Computed values

We ran r2SCAN on LaAgMgSe3 [Pnma] and found that its V/N is 23.6 Å3/atom.
We ran r2SCAN on SrLaCuN2 [#129] and found that its V/N is 17.9 Å3/atom.
When La3Th4Ga3 [P63mc] is calculated with r2SCAN, the V/N is 30.3 Å3/atom.
When Ag3NiNbO5 [#13] is calculated with r2SCAN+U, the V/N is 13.7 Å3/atom.